Calculated properties

Fe<sub>5</sub>WSi<sub>4</sub>, (110) surface slab, with a thickness of about 8 Å, orientation given in the ordered crystal's own axes by BEEF-vdW -> calculated bandgap energy 0.00 eV